Calculated properties

La2(CN2)3 (space group C2/c, monoclinic), substitutional O on the N site by the study of a defect in HSE06 (on r2SCAN+rVV10's structures) → HSE06 dopant donor ionization energy E_C − E_D 0.79 eV, defect acceptor charge transition level (CTL) relative to E_V from the HSE06 hybrid functional 3.17 eV, HSE06-calculated depth ΔE of the deepest defect level from the closer of E_c and E_v 0.79 eV
olivine-type cadmium orthogermanate (space group Pnma, orthorhombic), substitutional In on the Cd site by a hydrogen-like model (on r2SCAN's band mass) (remark: a hydrogen-like estimate) → HSE06 dopant donor ionization energy E_C − E_D 0.04 eV, HSE06-calculated depth ΔE of the deepest defect level from the closer of E_c and E_v 0.04 eV